| Crystal | System | Method | Remark | Result |
|---|---|---|---|---|
| aqueous reaction of HF with Si(OH)₃–NHSiF₃ (a molecular model of silicon nitride) to cleave the Si–N linkage | with 3 extra explicit water molecules and 1 M etchant, via an associative route | ωB97M-V/C-PCM//B3LYP-D4 | this method missed its lab check; the change with temperature is unreliable; ωB97M-V's Si-N barriers are far below those from measured etch rates | common logarithm of the transition-state theory (TST) rate per bond per second in 1 molar etchant at 80 °C 1.3 |
| aqueous InF₂(H₂O)-OIn(OH)₂(H₂O) + HF reaction (In–O cleavage, In₂O₃ cluster model) | extra explicit waters: 3, etchant: 1 M, path: new group binds to the metal first | PBE0-D3(BJ)/SMD//B3LYP-D4 | this method missed its lab check; the change with temperature is unreliable; the metal has fewer neighbors than in many solids, so may react far more easily than its film; the metal may hold too few waters; ωB97M-V's barriers on metals are below measured ones; forms with a further bridge, which can be much lower, were left out | common logarithm of the transition-state theory (TST) rate per bond per second in 1 molar etchant at 80 °C 6.3 |
| Si–H bond-breaking reaction between the F⁻ anion and Si(OH)₂F-H with water as solvent | with 3 extra explicit water molecules and 1 M etchant, via an associative route | PBE0-D3(BJ)/SMD//B3LYP-D4 | this method missed its lab check; the change with temperature is unreliable | common logarithm of the transition-state theory (TST) rate per bond per second in 1 molar etchant at 80 °C 1.2 |
| the aqueous cleavage of the Si-Si bond of Si(SiH3)(PH2)(OH)-SiH3 (a cluster model of silicon with phosphorus) by F⁻ | 3 further explicit waters, etchant at 1 mol/L, associative path | r²SCAN-D4/SMD//B3LYP-D4 | this method missed its lab check; the change with temperature is unreliable | common logarithm of the transition-state theory (TST) rate per bond per second in 1 molar etchant at 80 °C 0.9 |
| the aqueous cleavage of the Si-N bond of Si(NH2)3-NH2 (a cluster model of silicon nitride) by F⁻ with NH4⁺ | 3 further explicit waters, etchant at 1 mol/L, its parts already together, associative path | LC-ωPBE-D3(BJ)/SMD//B3LYP-D4 | this method missed its lab check; the change with temperature is unreliable; ωB97M-V's Si-N barriers are far below those from measured etch rates | common logarithm of the transition-state theory (TST) rate per bond per second with 1 molar pre-associated etchant at 80 °C 5.4 |
| Si-Ge bond oxidation by H₂O₂ + HF in water (SiGe, cluster model Si(GeH₃)(OH)₂-GeH₃) | nonconcerted oxidation, 3 additional explicit H₂O, 1 M preformed etchant complex | r²SCAN-D4/SMD//B3LYP-D4 | this method missed its lab check; the change with temperature is unreliable; ωB97M-V's barriers for Ge and SiGe are far above those from measured etch rates | common logarithm of the transition-state theory (TST) rate per bond per second with 1 molar pre-associated etchant at 80 °C 1.1 |
| the aqueous oxidation of the Ge-H bond of GeH(GeH3)2-H (a cluster model of germanium) by H2SO5 | 3 further explicit waters, etchant at 1 mol/L, its parts already together, one-step oxidation | LC-ωPBE-D3(BJ)/SMD//B3LYP-D4 | this method missed its lab check; the change with temperature is unreliable; B3LYP-D4 and ωB97M-V disagree, so the saddle may be misplaced; ωB97M-V's barriers for Ge and SiGe are far above those from measured etch rates | common logarithm of the transition-state theory (TST) rate per bond per second with 1 molar pre-associated etchant at 80 °C -8.6; common logarithm of the transition-state theory (TST) rate per bond per second with 1 molar pre-associated etchant at 130 °C -7.0 |
| Si–O bond cleavage in SiH₃–OSiH₃ (hydrogen silsesquioxane cluster model) by HF with H₃O⁺ in aqueous solution | explicit solvation by 3 extra waters, 1 molar etchant in preassociated form, associative channel | DLPNO-CCSD(T)/CBS//B3LYP-D4 plus ωB97M-V/SMD solvation | this method missed its lab check; the change with temperature is unreliable | common logarithm of the transition-state theory (TST) rate per bond per second with 1 molar pre-associated etchant at 80 °C 2.3 |
| the aqueous oxidation of the Si-H bond of SiH2(SiH3)-H (a cluster model of silicon) by peracetic acid | 3 further explicit waters, etchant at 1 mol/L, multistep oxidation | ωB97M-V/C-PCM//B3LYP-D4 | this method missed its lab check; the change with temperature is unreliable | common logarithm of the transition-state theory (TST) rate per bond per second in 1 molar etchant at 80 °C -11.1 |
| Si(OH)₃–NHBH₂ + H2O (aqueous Si–N cleavage, SiBN cluster model) | pure water, 3 explicit water molecules added, via the associative pathway | DLPNO-CCSD(T)/CBS//B3LYP-D4 plus ωB97M-V/SMD solvation | this method missed its lab check; the change with temperature is unreliable; ωB97M-V's Si-N barriers are far below those from measured etch rates | log10 k (Eyring, per bond, k in s⁻¹, 80 °C, pure water) -6.2; log10 k (Eyring, per bond, k in s⁻¹, 160 °C, pure water) -4.3 |
| Si–Si oxidation reaction between the HO₂⁻ anion and the SiHF₂–SiH₃ molecular cluster model of silicon in water | extra explicit H2O: 3, etchant: 1 mol/L, reaction type: multistep oxidation | r²SCAN-D4/SMD//B3LYP-D4 | this method missed its lab check; the change with temperature is unreliable; another path, with a much lower barrier, may be taken instead | common logarithm of the transition-state theory (TST) rate per bond per second in 1 molar etchant at 80 °C 8.2 |
| aqueous Si-N bond scission in Si(OH)₃-NHSi(OH)₃ (a cluster representing silicon nitride) by HF in the presence of H₃O⁺ | explicit solvation by 3 extra waters, 1 molar etchant in preassociated form, associative channel | r²SCAN-D4/SMD//B3LYP-D4 | this method missed its lab check; the change with temperature is unreliable; ωB97M-V's Si-N barriers are far below those from measured etch rates | common logarithm of the transition-state theory (TST) rate per bond per second with 1 molar pre-associated etchant at 80 °C 8.9 |
| wet-etch step in which HF in water breaks the Si-Cl bond of SiCl₂(OH)-Cl | with 3 extra explicit water molecules and 1 M etchant, via an associative route | ωB97M-V/C-PCM//B3LYP-D4 | this method missed its lab check; the change with temperature is unreliable | common logarithm of the transition-state theory (TST) rate per bond per second in 1 molar etchant at 80 °C 4.1 |
| Si–H bond scission by HF₂⁻(aq) in the SiGe model cluster Si(GeH₃)(SiH₃)₂–H | with 3 extra water molecules treated explicitly, 1 mol L⁻¹ etchant, direct pathway involving no adduct | PBE0-D3(BJ)/SMD//B3LYP-D4 | this method missed its lab check; the change with temperature is unreliable | common logarithm of the transition-state theory (TST) rate per bond per second in 1 molar etchant at 80 °C -1.6 |
| aqueous-phase HBr attack that cleaves the Al–O bond of the Al-silicate model cluster Al(OH)₂(H₂O)-OSi(OH)₃ | pathway with the new ligand coordinating to the metal first, 3 additional explicit waters, preformed etchant complex at 1 mol/L | LC-ωPBE-D3(BJ)/SMD//B3LYP-D4 | this method missed its lab check; the change with temperature is unreliable; the metal has fewer neighbors than in many solids, so may react far more easily than its film; the metal may hold too few waters; ωB97M-V's barriers on metals are below measured ones; forms with a further bridge, which can be much lower, were left out | common logarithm of the transition-state theory (TST) rate per bond per second with 1 molar pre-associated etchant at 80 °C 4.1 |
| Si–N bond-breaking step in wet etching of silicon nitride by aqueous OH⁻ (SiF-NH at one corner of a Si₄(NH)₆ cage cluster, H at the others) | with 3 extra explicit water molecules and 1 M etchant, via an associative route | PBE0-D3(BJ)/SMD//B3LYP-D4 | this method missed its lab check; the change with temperature is unreliable; ωB97M-V's Si-N barriers are far below those from measured etch rates | common logarithm of the transition-state theory (TST) rate per bond per second in 1 molar etchant at 80 °C 3.1 |
| neutral Si–N hydrolysis of Si(NHSiH₃)₂(NH₂)-NHSiH₃ (Si3N4 cluster model) in water | pure water, 3 explicit water molecules added, via the associative pathway | LC-ωPBE-D3(BJ)/SMD//B3LYP-D4 | this method missed its lab check; the change with temperature is unreliable; ωB97M-V's Si-N barriers are far below those from measured etch rates | log10 k (Eyring, per bond, k in s⁻¹, 80 °C, pure water) -0.9; log10 k (Eyring, per bond, k in s⁻¹, 160 °C, pure water) 0.0 |
| acid hydrolysis of the Si–N bond in the silicon nitride cluster model Si(NH₂)(OH)₂-NHSiH₃ by H₃O⁺ in aqueous solution | with 3 extra explicit water molecules and 1 M etchant, via an associative route | LC-ωPBE-D3(BJ)/SMD//B3LYP-D4 | this method missed its lab check; the change with temperature is unreliable; ωB97M-V's Si-N barriers are far below those from measured etch rates | common logarithm of the transition-state theory (TST) rate per bond per second in 1 molar etchant at 80 °C 9.8; common logarithm of the transition-state theory (TST) rate per bond per second in 1 molar etchant at 160 °C 8.6 |
| Ge-O bond breaking by acid hydrolysis (H₃O⁺, aqueous) in the Ge(OH)₂F-OGe(OH)₃ cluster model of GeO₂ | with 3 extra explicit water molecules and 1 M etchant, via an associative route | ωB97M-V/C-PCM//B3LYP-D4 | this method missed its lab check; the change with temperature is unreliable; probably too high, as the hydronium must stay beside the bond | common logarithm of the transition-state theory (TST) rate per bond per second in 1 molar etchant at 80 °C 1.9; common logarithm of the transition-state theory (TST) rate per bond per second in 1 molar etchant at 160 °C 1.7 |
| attack of HF₂⁻ on Si(OH)₃-CH₂SiH₃ (a cluster representing SiC or SiCO) with Si–C cleavage in water | with 2 extra explicit water molecules and 1 M etchant, via an associative route | DLPNO-CCSD(T)/CBS//B3LYP-D4 plus ωB97M-V/SMD solvation | this method missed its lab check; the change with temperature is unreliable | common logarithm of the transition-state theory (TST) rate per bond per second in 1 molar etchant at 80 °C -10.2 |
| SiH(OH)₂-GeH₃ + H₂O₂ reaction in water (Si–Ge bond oxidation, cluster model of SiGe) | extra explicit H2O: 3, etchant: 1 mol/L, reaction type: multistep oxidation | ωB97M-V/C-PCM//B3LYP-D4 | this method missed its lab check; the change with temperature is unreliable; ωB97M-V's barriers for Ge and SiGe are far above those from measured etch rates | common logarithm of the transition-state theory (TST) rate per bond per second in 1 molar etchant at 80 °C -2.0 |
| the aqueous cleavage of the In-P bond of InCl2(H2O)-PH2 (a cluster model of InP) by HCl | 3 further explicit waters, etchant at 1 mol/L, its parts already together, a path on which the metal first binds the new group | r²SCAN-D4/SMD//B3LYP-D4 | this method missed its lab check; the change with temperature is unreliable; the metal has fewer neighbors than in many solids, so may react far more easily than its film; the metal may hold too few waters; ωB97M-V's barriers on metals are below measured ones | common logarithm of the transition-state theory (TST) rate per bond per second with 1 molar pre-associated etchant at 80 °C 6.8 |
| aqueous GeCl(OH)₂-OGeH₃ + H₃PO₄ reaction (Ge–O cleavage, GeO₂ cluster model) | with 3 extra explicit water molecules and 1 M etchant, via an associative route | r²SCAN-D4/SMD//B3LYP-D4 | this method missed its lab check; the change with temperature is unreliable; rough, as its top isn't a saddle | common logarithm of the transition-state theory (TST) rate per bond per second in 1 molar etchant at 80 °C 6.7; common logarithm of the transition-state theory (TST) rate per bond per second in 1 molar etchant at 160 °C 5.7 |
| aqueous cleavage of the Si-N bond of Si(OH)3-NH2 (a cluster model of silicon nitride) by acetic acid | with 3 extra explicit water molecules and 1 M etchant, via an associative route | r²SCAN-D4/SMD//B3LYP-D4 | this method missed its lab check; the change with temperature is unreliable; ωB97M-V's Si-N barriers are far below those from measured etch rates | common logarithm of the transition-state theory (TST) rate per bond per second in 1 molar etchant at 80 °C 8.7 |
| oxidative reaction of CH3C(O)OOH with the Si–Si linkage of the silicon model cluster SiH₂(OH)–Si(OH)₃ in aqueous medium | extra explicit H2O: 3, etchant: 1 mol/L, reaction type: multistep oxidation | PBE0-D3(BJ)/SMD//B3LYP-D4 | this method missed its lab check; the change with temperature is unreliable | common logarithm of the transition-state theory (TST) rate per bond per second in 1 molar etchant at 80 °C 0.6 |
| aqueous cleavage of the Si-O bond of Si(OH)-O at a corner of the cage Si4O6, whose other corners bear H (a cluster model of SiO2) by water | pure water, 3 explicit water molecules added, via the associative pathway | LC-ωPBE-D3(BJ)/SMD//B3LYP-D4 | this method missed its lab check; the change with temperature is unreliable | log10 k (Eyring, per bond, k in s⁻¹, 80 °C, pure water) 2.3; log10 k (Eyring, per bond, k in s⁻¹, 160 °C, pure water) 2.6 |
| the aqueous cleavage of the Si-N bond of Si(NH2)3-NHSi(OH)3 (a cluster model of silicon nitride) by H3PO4 | 3 further explicit waters, etchant at 1 mol/L, associative path | PBE0-D3(BJ)/SMD//B3LYP-D4 | this method missed its lab check; the change with temperature is unreliable; probably overstates the barrier, as another protonated group would leave first; ωB97M-V's Si-N barriers are far below those from measured etch rates | common logarithm of the transition-state theory (TST) rate per bond per second in 1 molar etchant at 80 °C 5.9; common logarithm of the transition-state theory (TST) rate per bond per second in 1 molar etchant at 160 °C 6.9 |
| oxidation of SiH₂(OH)-Si(SiH₃)(GeH₃)₂ (a cluster analogue of SiGe) at its Si-Si linkage by H₂O₂ in aqueous media | extra explicit H2O: 3, etchant: 1 mol/L, reaction type: multistep oxidation | LC-ωPBE-D3(BJ)/SMD//B3LYP-D4 | this method missed its lab check; the change with temperature is unreliable | common logarithm of the transition-state theory (TST) rate per bond per second in 1 molar etchant at 80 °C -5.0 |
| aqueous cleavage of the Ga-O bond of Ga(OH)2(H2O)-OSi(OH)3 (a cluster model of a silicate of Ga) by acid hydrolysis with H3O⁺ | 3 extra explicit H2O, [etchant] = 1 M, hydrolysis pathway | LC-ωPBE-D3(BJ)/SMD//B3LYP-D4 | this method missed its lab check; the change with temperature is unreliable; the metal has fewer neighbors than in many solids, so may react far more easily than its film; the metal may hold too few waters; ωB97M-V's barriers on metals are below measured ones; forms with a further bridge, which can be much lower, were left out | common logarithm of the transition-state theory (TST) rate per bond per second in 1 molar etchant at 80 °C 6.9; common logarithm of the transition-state theory (TST) rate per bond per second in 1 molar etchant at 160 °C 5.8 |
| aqueous cleavage of the Si-O bond of Si(C3H7)(OH)2-OSiH3 (a cluster model of a low-k film or a silane's monolayer) by OH⁻ | with 3 extra explicit water molecules and 1 M etchant, via an associative route | r²SCAN-D4/SMD//B3LYP-D4 | this method missed its lab check; the change with temperature is unreliable | common logarithm of the transition-state theory (TST) rate per bond per second in 1 molar etchant at 80 °C 3.6 |
| aqueous GaCl₂(H₂O)-SbH₂ + HBr reaction (Ga–Sb cleavage, GaSb cluster model) | pathway with the new ligand coordinating to the metal first, 3 additional explicit waters, preformed etchant complex at 1 mol/L | r²SCAN-D4/SMD//B3LYP-D4 | this method missed its lab check; the change with temperature is unreliable; the metal has fewer neighbors than in many solids, so may react far more easily than its film; the metal may hold too few waters; ωB97M-V's barriers on metals are below measured ones | common logarithm of the transition-state theory (TST) rate per bond per second with 1 molar pre-associated etchant at 80 °C 2.4 |
| aqueous cleavage of the As-O bond of As(OH)2-OAs(OH)2 (a cluster model of the native oxide of a III-V compound of As) by HF2⁻ | with 3 extra water molecules treated explicitly, 1 mol L⁻¹ etchant, direct pathway involving no adduct | LC-ωPBE-D3(BJ)/SMD//B3LYP-D4 | this method missed its lab check; the change with temperature is unreliable | common logarithm of the transition-state theory (TST) rate per bond per second in 1 molar etchant at 80 °C 1.5 |